First-principles data

r2SCAN+rVV10 predicts that Pca2₁ ZrO<sub>2</sub> with 6.25% Ga on cation sites, compensated by vacancies on 1.56% of O sites ((001) film, equibiaxial strain +1%, one SQS realization (Zr<sub>30</sub>Ga<sub>2</sub>O<sub>63</sub>), lowest unconstrained path found for polarization switching in 32 f.u.) has a volume per cation at the transition state of 34.30 Å³ and a calculated band gap E<sub>g</sub> (at the transition state) of 4.0 eV. RPBE predicts that oxygen at the (001) twist boundary (Σ5) of fcc aluminum (areal solute density 1.25 atoms/nm²) (remark: the same calculation in r2SCAN missed its lab check) has a minimum segregation energy over all sites, relative to the most stable bulk Al site (negative if bound) of -0.15 eV. ωB97M-V//ωB97X-D3(BJ) gives gaseous Mo(PH2)Cl3 a GS spin multiplicity of 3. PBEsol ΔSCF on r2SCAN geometries predicts that a pair made of a Zr substitutional on La and the La vacancy in A-type lanthanum oxide (charge -2, atom: Zr with 5 O at 2.00 to 2.17 Å, part of the defect) (remark: such values missed their lab check, which had only other elements) has a Zr 3d core-level binding energy shift relative to substitutional Zr on the La site in charge state +1 of -0.57 eV. DD-RSH-CAM predicts that Gd on Al's site in Al7BN8 in Cm (an ordered alloy, on the 4b site with 4 N neighbours at a mean 1.90 Å) has a nearest-neighbour distance d<sub>NN</sub> of Gd (neighbour: N), charge -2 of 2.23 Å and an off-center distance of the Gd dopant, charge state -2 of 0.13 Å. DD-RSH-CAM predicts that Pd in an interstitial position in YAG (YAG) in Ia-3d, no. 230 (remark: a lower state may be missing; less sure for a partly filled d or f shell; the carriers may be the host's own; a charge may not be stable; the host's gap may be too wide; this method missed its lab check) has a (4+/3+) CTL above the VBM of 1.44 eV and a (4+/3+) CTL below the CBM of 6.64 eV. LAK on r2SCAN geometries predicts that an O atom (bonded to 3 In and 1 Ga; 3.66 Å from the defect) at an O vacancy (charge +2; the missing O was bonded to 4 In; nearest metals In at 2.4 Å, In at 2.4 Å, In at 2.6 Å, In at 2.7 Å and Ga at 3.3 Å) in amorphous indium gallium zinc oxide with an atomic ratio of In:Ga:Zn = 3:2:1 (remark: such values missed their lab check; a learned potential made the glass; includes a lasting rearrangement of the glass) has a ¹⁷O quadrupolar coupling constant C_Q of -2.56 MHz. HSE06 ΔSCF gives an O atom (bonded to 1 Ga at 1.84 Å, 1 Zn at 2.04 Å and 1 In at 2.16 Å; 2.7 Å from the defect's centre; 1.7 Å into the amorphous InGaZnO4 from the interface) at an O vacancy (charge 0; 3.9 Å into the amorphous InGaZnO4 from the interface) in a stack of amorphous Al2O3 on amorphous InGaZnO4 (remark: atoms' shifts narrowly missed their lab check; one small model of the interface; includes a wider rearrangement of the stack) an O 1s core-level shift with respect to the mean binding energy in the interior of a-InGaZnO<sub>4</sub> without the defect of 0.00 eV. r2SCAN+rVV10 gives Nb_4 cluster adsorbed on Pt(111) (energetically preferred 3D or upright adsorption geometry) (remark: the program warned about an electronic state) a d<sub>min</sub>(Nb-Nb) in the cluster of 2.53 Å, a shortest adsorbate–Pt(surface) distance of 2.52 Å, a Σq_Bader over the cluster atoms of 2.91 e, a net spin magnetization of the cluster by Hirshfeld partitioning of 1.0 μ_B and a cluster/support interaction energy with the isolated cluster kept at its adsorbed geometry (positive for attraction) of 14.69 eV. PBEsol on HSE06 geometries predicts that a pair made of a Ga-on-As antisite defect and H in an interstitial position in zinc-blende gallium arsenide in F-43m, no. 216 (charge 0, spin 1/2, about Cs symmetry, nucleus: Ga with 3 As at 2.43 to 2.45 Å, 1 Ga at 2.57 Å and 1 H at 2.74 Å, 2.57 Å from the atom with the most spin) has a N↑ − N↓ in the atom's Voronoi cell of 0.151 electrons. RPBE on rescaled r2SCAN geometries predicts that Cl in an interstitial position in tetragonal Ti<sub>2</sub>CN in I4<sub>1</sub>/amd, no. 141 (Cl kicks out one C and occupies its site, Cl<sub>2</sub> partial pressure of 1 bar, neglecting compound formation) (remark: not checked against measurements; the lowest interstitial has a host atom off its site, which may take a high barrier to reach; in the undisturbed crystal it would dissolve less, bind to vacancies much more strongly and perhaps move faster; the small cell strains the interstitial, raising its energy) has a common logarithm of the equilibrium Cl-to-host atom ratio in solid solution at 100 °C of -91.8, a common logarithm of the equilibrium Cl-to-host atom ratio in solid solution at 400 °C of -53.0 and a common logarithm of the equilibrium Cl-to-host atom ratio in solid solution at 800 °C of -34.8. r2SCAN ΔSCF predicts that C on O's site next to interstitial Cu in monoclinic HfO2 in P21/c (charge -1, on the O site with 4 Hf at 2.14 to 2.25 Å, atom: Cu with 3 O at 1.90 to 2.44 Å, 1 C at 1.92 Å and 5 Hf at 2.57 to 2.81 Å, part of the defect) (remark: such values missed their lab check, which had only other elements) has a Cu 2p core-level binding energy shift relative to substitutional Cu on the Hf site in charge state -3 of 2.90 eV, an initial-state term of ΔE<sub>B</sub>(Cu 2p) (reference: Cu on the Hf site, defect charge -3) of 3.72 eV and a final-state component of the Cu 2p CLS (vs. Cu_Hf with q = -3) of -0.82 eV.